DFT results

Crystal; Case; Theory; Remark; Result
gas-phase reaction AlH2(CH3CH(CH3)O) → AlH2 + CH3CH(CH3)O; -; r²SCAN-D4//PBE0-D3(BJ); not checked against measurements; molar enthalpy of reaction at 298 K 459.8 kJ mol⁻¹
gas-phase reaction Al(C2H5)2(CH3O) → Al(C2H5)(CH3O) + C2H5; -; ωB97M(2)//PBE0-D3(BJ); not checked against measurements; molar enthalpy of reaction at 298 K 323.7 kJ mol⁻¹
gas-phase reaction Nb(OEt)5 + H2O → Nb(OH)(OEt)4 + EtOH; -; r²SCAN-D4//PBE0-D3(BJ); not checked against measurements; reaction enthalpy change, ΔH_rxn (298 K) 7.9 kJ mol⁻¹
gas-phase reaction Ir(EtCp)(chd) → Ir(CH3)(chd) + cyclo[C(CH2)CHCHCHCH]; chd: 1,3-cyclohexadiene; ωB97M(2)//PBE0-D3(BJ); not checked against measurements; molar enthalpy of reaction at 298 K 369.8 kJ mol⁻¹